Calculated properties

Compound; Case; Functional; Remark; Result
clean β-Mo2N-structure W2N(001), tetragonal phase; ordered monolayer of the carboxylic acid C19H38O2 (R-COOH → RCOO* + ½ H2, R = octadecyl), 5.46 × 10¹⁴ molecules/cm², 1 per cell; BEEF-vdW on rev-vdW-DF2 geometries; "not checked against measurements; the uncoated surface has a lower, rebuilt form"; reaction energy per molecule (from the uncoated surface and the gas, negative if favourable) -3.45 eV
bare (100)-oriented TiC surface; ordered monolayer of the phosphonic acid C4H11O3P (R-PO(OH)2 → RPO3H* + ½ H2, R = butyl), 3.57 × 10¹⁴ molecules/cm², 1 per cell; r²SCAN+rVV10 on rev-vdW-DF2 geometries; not checked against measurements; "reaction energy per molecule (from the uncoated surface and the gas, negative if favourable) -2.19 eV; work function of the uncoated surface 4.57 eV"
bare Mo(110); ordered monolayer of the phosphonic acid C6H2F5O3P (R-PO(OH)2 → RPO3H* + ½ H2, R = pentafluorophenyl), 2.86 molecules per nm², 1 per cell; rev-vdW-DF2; not checked against measurements; "reaction energy per molecule (from the uncoated surface and the gas, negative if favourable) -2.95 eV; reaction energy per area (from the uncoated surface and the gas, negative if favourable) -8.4 eV/nm²; work function of the uncoated surface 4.83 eV"
bare (001) surface of the monoclinic polymorph of WO3; ordered monolayer of the carboxylic acid C12H25NO2 (R-COOH → RCOO* + H*, R = 11-aminoundecyl, H* on a surface anion), 1.84 × 10¹⁴ molecules/cm², 1 per cell; optB88-vdW on rev-vdW-DF2 geometries; "not checked against measurements; protons moved, so the layer isn't quite the equation's product"; reaction energy per molecule (from the uncoated surface and the gas, negative if favourable) -2.60 eV
H-saturated diamond(111) with a single H bonded to each surface C atom; ordered monolayer of the alkene C8H8 (C-H* + R-CH=CH2 → C-CH2CH2R*, R = phenyl), 4.56 × 10¹⁴ molecules/cm², 2 per cell; optB88-vdW on rev-vdW-DF2 geometries; not checked against measurements; reaction energy per molecule (from the uncoated surface and the gas, negative if favourable) -0.78 eV
bare (001) surface of the monoclinic polymorph of HfO2; ordered monolayer of the sulfonic acid C6H6O3S (R-SO3H → RSO3* + H*, R = phenyl, H* on a surface anion), 3.79 × 10¹⁴ molecules/cm², 2 per cell; rev-vdW-DF2; "not checked against measurements; the surface may rebuild to a lower form"; "reaction energy per molecule (from the uncoated surface and the gas, negative if favourable) -2.91 eV; reaction energy per area (from the uncoated surface and the gas, negative if favourable) -11.0 eV/nm²"
clean wurtzite ZnO(10-10); ordered monolayer of the sulfonic acid C18H38O3S (R-SO3H → RSO3* + H*, R = octadecyl, H* on a surface anion), 2.39 × 10¹⁴ molecules/cm², 2 per cell; r²SCAN+rVV10 on rev-vdW-DF2 geometries; not checked against measurements; reaction energy per molecule (from the uncoated surface and the gas, negative if favourable) -4.36 eV
bare rutile SnO2(110); ordered monolayer of the phosphonic acid C11H26NO3P (R-PO(OH)2 → RPO3H* + H*, R = 11-aminoundecyl, H* on a surface anion), 2.33 molecules per nm², 1 per cell; BEEF-vdW on rev-vdW-DF2 geometries; "not checked against measurements; sensitive to the slab's thickness; protons moved, so the layer isn't quite the equation's product"; reaction energy per molecule (from the uncoated surface and the gas, negative if favourable) -3.84 eV
Ta(110) (clean surface); ordered monolayer of the carboxylic acid C7H5F9O2 (R-COOH → RCOO* + ½ H2, R = 1H,1H,2H,2H-perfluorohexyl), 3.72 × 10¹⁴ molecules/cm², 2 per cell; rev-vdW-DF2; "not checked against measurements; a carboxylate has bent over, and binds through its carbon too"; "reaction energy per molecule (from the uncoated surface and the gas, negative if favourable) -3.87 eV; reaction energy per area (from the uncoated surface and the gas, negative if favourable) -14.4 eV/nm²"
Cu(100) (clean surface); ordered monolayer of the phosphonic acid C6H2F5O3P (R-PO(OH)2 → RPO3H* + ½ H2, R = pentafluorophenyl), 2.63 × 10¹⁴ molecules/cm², 1 per cell; optB88-vdW on rev-vdW-DF2 geometries; not checked against measurements; reaction energy per molecule (from the uncoated surface and the gas, negative if favourable) -2.07 eV
β-Si3N4(0001) surface bearing 6.0 OH and 6.0 NH per square nanometer; ordered monolayer of the silanetriol C11H27NO3Si (O-H* + R-Si(OH)3 → O-Si(OH)2R* + H2O, R = 11-aminoundecyl), 4 × 10¹⁴ molecules/cm², 2 per cell; rev-vdW-DF2; "not checked against measurements; the silanes aren't cross-linked; the uncoated surface has a lower, rebuilt form"; "reaction energy per molecule (from the uncoated surface and the gas, negative if favourable) -1.35 eV; reaction energy per area (from the uncoated surface and the gas, negative if favourable) -5.4 eV/nm²"
Pd(111) (clean surface); ordered monolayer of the carboxylic acid C5H10O2 (R-COOH → RCOO* + ½ H2, R = butyl), 3.81 × 10¹⁴ molecules/cm², 1 per cell; optB88-vdW on rev-vdW-DF2 geometries; "not checked against measurements; r2SCAN+rVV10's magnetism here may be an artefact"; reaction energy per molecule (from the uncoated surface and the gas, negative if favourable) -0.85 eV
bare rutile TiO2(110); ordered monolayer of the amine C10H6F17N (R-NH2 → RNH2*, R = 1H,1H,2H,2H-perfluorodecyl), 2.61 molecules per nm², 1 per cell; rev-vdW-DF2; "not checked against measurements; sensitive to the slab's thickness"; "reaction energy per molecule (from the uncoated surface and the gas, negative if favourable) -2.03 eV; reaction energy per area (from the uncoated surface and the gas, negative if favourable) -5.3 eV/nm²"
bare (10-10)-oriented GaN surface; ordered monolayer of the alcohol C4H10O (R-OH → RO* + H*, R = butyl, H* on a surface anion), 4.06 × 10¹⁴ molecules/cm², 2 per cell; r²SCAN+rVV10 on rev-vdW-DF2 geometries; not checked against measurements; reaction energy per molecule (from the uncoated surface and the gas, negative if favourable) -2.90 eV
bare (110)-oriented RuO2 surface; ordered monolayer of the phosphonic acid C12H27O3P (R-PO(OH)2 → RPO3H* + H*, R = dodecyl, H* on a surface anion), 2.55 × 10¹⁴ molecules/cm², 1 per cell; BEEF-vdW on rev-vdW-DF2 geometries; "not checked against measurements; r2SCAN+rVV10's magnetism here may be an artefact; without spin, though the layer may be magnetic"; reaction energy per molecule (from the uncoated surface and the gas, negative if favourable) -3.56 eV
bare (110)-oriented NiAl surface; ordered monolayer of the alkyne C10H18 (R-C≡CH → RCC* + ½ H2, R = octyl), 3.46 × 10¹⁴ molecules/cm², 2 per cell; optB88-vdW on rev-vdW-DF2 geometries; not checked against measurements; reaction energy per molecule (from the uncoated surface and the gas, negative if favourable) -1.82 eV
bare WC(0001), ending in W; ordered monolayer of the thiol C6H6S (R-SH → RS* + ½ H2, R = phenyl), 3.9 × 10¹⁴ molecules/cm², 2 per cell; r²SCAN+rVV10 on rev-vdW-DF2 geometries; "not checked against measurements; a ring has leant over, and binds through its carbons"; reaction energy per molecule (from the uncoated surface and the gas, negative if favourable) -3.04 eV
bare (110)-oriented RuAl surface; ordered monolayer of the thiol C11H24OS (R-SH → RS* + ½ H2, R = 11-hydroxyundecyl), 3.19 × 10¹⁴ molecules/cm², 2 per cell; r²SCAN+rVV10 on rev-vdW-DF2 geometries; "not checked against measurements; r2SCAN+rVV10's magnetism here may be an artefact"; "reaction energy per molecule (from the uncoated surface and the gas, negative if favourable) -3.19 eV; work function of the uncoated surface 4.81 eV"
bare (001) surface of the monoclinic polymorph of ZrO2; ordered monolayer of the alcohol C4H10O (R-OH → RO* + H*, R = butyl, H* on a surface anion), 3.73 × 10¹⁴ molecules/cm², 1 per cell; BEEF-vdW on rev-vdW-DF2 geometries; "not checked against measurements; the surface may rebuild to a lower form"; reaction energy per molecule (from the uncoated surface and the gas, negative if favourable) -1.53 eV
Pt(111) (clean surface); ordered monolayer of the phosphonic acid C4H11O3P (R-PO(OH)2 → RPO3H* + ½ H2, R = butyl), 5 × 10¹⁴ molecules/cm², 1 per cell; rev-vdW-DF2; "not checked against measurements; includes a rearrangement of the surface"; "reaction energy per molecule (from the uncoated surface and the gas, negative if favourable) -1.05 eV; reaction energy per area (from the uncoated surface and the gas, negative if favourable) -5.3 eV/nm²"
W(110) (clean surface); ordered monolayer of the carboxylic acid C7HF5O2 (R-COOH → RCOO* + ½ H2, R = pentafluorophenyl), 2.83 × 10¹⁴ molecules/cm², 1 per cell; rev-vdW-DF2; "not checked against measurements; a carboxylate has bent over, and binds through its carbon too"; "reaction energy per molecule (from the uncoated surface and the gas, negative if favourable) -2.55 eV; reaction energy per area (from the uncoated surface and the gas, negative if favourable) -7.2 eV/nm²"
4H-SiC(0001), with one OH on each top Si atom; ordered monolayer of the silanetriol C11H27NO3Si (O-H* + R-Si(OH)3 → O-Si(OH)2R* + H2O, R = 11-aminoundecyl), 3.49 molecules per nm², 2 per cell; BEEF-vdW on rev-vdW-DF2 geometries; "not checked against measurements; on the hexagonally stacked one of this polytype's two terraces; the silanes aren't cross-linked"; reaction energy per molecule (from the uncoated surface and the gas, negative if favourable) -0.71 eV
Al(111) (clean surface); ordered monolayer of the carboxylic acid C8H8O2 (R-COOH → RCOO* + ½ H2, R = benzyl), 4.15 × 10¹⁴ molecules/cm², 2 per cell; r²SCAN+rVV10 on rev-vdW-DF2 geometries; "not checked against measurements; a thicker slab binds a little more weakly"; reaction energy per molecule (from the uncoated surface and the gas, negative if favourable) -2.18 eV
Co(0001) (clean surface); ordered monolayer of the alcohol C12H26O (R-OH → RO* + ½ H2, R = dodecyl), 5.44 × 10¹⁴ molecules/cm², 2 per cell; optB88-vdW on rev-vdW-DF2 geometries; not checked against measurements; reaction energy per molecule (from the uncoated surface and the gas, negative if favourable) -2.05 eV
Rh(111) (clean surface); ordered monolayer of the phosphonic acid C12H11O3P (R-PO(OH)2 → RPO3H* + ½ H2, R = biphenyl-4-yl), 4.6 × 10¹⁴ molecules/cm², 2 per cell; optB88-vdW on rev-vdW-DF2 geometries; not checked against measurements; reaction energy per molecule (from the uncoated surface and the gas, negative if favourable) -2.42 eV
Ag(111) (clean surface); ordered monolayer of the carboxylic acid C8H8O2 (R-COOH → RCOO* + ½ H2, R = benzyl), 3.47 × 10¹⁴ molecules/cm², 1 per cell; rev-vdW-DF2; not checked against measurements; "reaction energy per molecule (from the uncoated surface and the gas, negative if favourable) -0.71 eV; reaction energy per area (from the uncoated surface and the gas, negative if favourable) -2.5 eV/nm²; work function of the uncoated surface 4.81 eV"
Al2O3(0001) (α phase, clean surface); ordered monolayer of the carboxylic acid C7HF5O2 (R-COOH → RCOO* + H*, R = pentafluorophenyl, H* on a surface anion), 2.04 × 10¹⁴ molecules/cm², 2 per cell; optB88-vdW on rev-vdW-DF2 geometries; "not checked against measurements; a surface atom has sunk, which raises the work function, and another form may be as low"; reaction energy per molecule (from the uncoated surface and the gas, negative if favourable) -3.23 eV
Si(111) with every atop Si site capped by one H atom; ordered monolayer of the alkene C13H27N (Si-H* + R-CH=CH2 → Si-CH2CH2R*, R = 11-aminoundecyl), 5.21 × 10¹⁴ molecules/cm², 2 per cell; rev-vdW-DF2; not checked against measurements; "reaction energy per molecule (from the uncoated surface and the gas, negative if favourable) -1.80 eV; reaction energy per area (from the uncoated surface and the gas, negative if favourable) -9.4 eV/nm²"
pristine (110) surface of rutile GeO2; ordered monolayer of the thiol C8H18S (R-SH → RS* + H*, R = octyl, H* on a surface anion), 4.2 × 10¹⁴ molecules/cm², 3 per cell; rev-vdW-DF2; "not checked against measurements; sensitive to the slab's thickness; not every molecule is bonded to the surface; protons moved, so the layer isn't quite the equation's product"; "reaction energy per molecule (from the uncoated surface and the gas, negative if favourable) -1.72 eV; reaction energy per area (from the uncoated surface and the gas, negative if favourable) -7.2 eV/nm²"
bare tetragonal SrTiO3(001), TiO2-ended; ordered monolayer of the sulfonic acid C12H26O3S (R-SO3H → RSO3* + H*, R = dodecyl, H* on a surface anion), 2.2 × 10¹⁴ molecules/cm², 2 per cell; r²SCAN+rVV10 on rev-vdW-DF2 geometries; not checked against measurements; reaction energy per molecule (from the uncoated surface and the gas, negative if favourable) -3.80 eV
Re(0001) (clean surface); ordered monolayer of the carboxylic acid C9H18O2 (R-COOH → RCOO* + ½ H2, R = octyl), 5.08 × 10¹⁴ molecules/cm², 1 per cell; BEEF-vdW on rev-vdW-DF2 geometries; not checked against measurements; "reaction energy per molecule (from the uncoated surface and the gas, negative if favourable) -1.65 eV; work function of the uncoated surface 5.22 eV"
bare (10-10)-oriented AlN surface; ordered monolayer of the phosphonic acid C6H2F5O3P (R-PO(OH)2 → RPO3H* + H*, R = pentafluorophenyl, H* on a surface anion), 2.59 × 10¹⁴ molecules/cm², 2 per cell; r²SCAN+rVV10 on rev-vdW-DF2 geometries; "not checked against measurements; protons moved, so the layer isn't quite the equation's product"; reaction energy per molecule (from the uncoated surface and the gas, negative if favourable) -7.22 eV